Calculated properties

Formula & System & Theory & r(C-Ti) at the TS, bond formed [Å] & r(Al-F) at the TS, bond formed [Å] & Interatomic Al-C distance in the activated complex (bond cleaved by the reaction) [Å] & Interatomic F-Ti distance in the activated complex (bond cleaved by the reaction) [Å] & Lower bound on the barrier's imaginary frequency along the reaction coordinate at the transition state [cm^-1] \\
\hline
fluorinated anatase TiO2(101), with 10.3 F per nm² & ligand transfer F* + AlCl(CH3)2 → CH3* + AlFCl(CH3), which hands CH3 to a top Ti atom (originally bonded to 4 O and 2 F), 1.16 nm² cell & r2SCAN+rVV10 & 2.13 & 1.70 & 2.99 & 2.16 & 24 \\